[r²SCAN] SrLaAsS (space group R3m): lattice parameter along the a axis = 4.355 Å, c = 21.22 Å
[PET-OMat-S (machine-learned potential)] Sr4HfO6 (space group R-3c), neutral H interstitial, 44-atom cell, from the pure elements: defect formation enthalpy ΔH_f = 0.63 eV
[MACE-MPA-0 (machine-learned potential)] Rb6Li2Ag4BiSb3 (space group Cm) (remark: doubtful: it relaxed to a cell whose proportions differ from the given one's by over 8%): highest Γ-point phonon frequency of the simulation cell = 221.8 cm-1, ΔE_mix vs. Pm Rb3LiAg2Bi2 and Pm Rb3LiAg2Sb2 = 0.167 meV/atom
[SG4] CdSnO3 (space group P21/m), (010)-oriented surface, 9.8 Å film: valence band maximum below the vacuum level = 5.73 eV
[r²SCAN] FeNi2S4 (space group I41/amd), neutral V_S center, 28-atom cell, from the pure elements (remark: doubtful): defect formation enthalpy ΔH_f = -0.22 eV
[HSE12s] Ni2CuSn4 (space group R-3m), (10-11)-oriented surface, 10.7 Å film: computed band-gap energy = 0.00 eV
[r²SCAN] Ni2Cu (space group C2/c): magnetization M = 0.39 μ_B/atom
[GGA-PBEsol] BaMg6Ag2Au2 (space group Amm2): average DOS within approximately ±0.4 eV of the Fermi level = 0.510 states/eV per atom, ΔE_mix vs. P-6m2 BaMg6Ag4 and P-6m2 BaMg6Au4 = -11.55 meV/atom
[HSEsol] MgAu6In (space group P-6m2), neutral O_i center, 24-atom cell: average DOS within approximately ±0.4 eV of the Fermi level = 0.226 states/eV per atom
[HSE] natisite-type Na2TiGeO5: computed maximum gap around the Fermi energy = 5.328 eV, computed ε(lowest unoccupied) − ε(highest occupied) = 5.328 eV
[N12-SX] HfTiSnS6 (space group R3): computed band-gap energy = 1.07 eV
[GGA-PBEsol] L12 AgCu3, (111)-oriented surface, 8.6 Å film: workfunction = 4.84 eV